first transition state in the aqueous cleavage of the Si-Si bond of Si(AsH2)(SiH3)(OH)-SiH3 (a cluster model of silicon with arsenic) by HF, 3 further explicit waters, etchant at 1 mol/L, associative path; at this point: Si-F forms and 2 H transfers / B3LYP-D4/C-PCM / Si–Si distance to the leaving group 2.348 Å / imaginary frequency (absolute value) 414 cm-1 / length of the partially formed Si-F bond 1.948 Å / angle between the forming bond and the leaving-group bond 90 degrees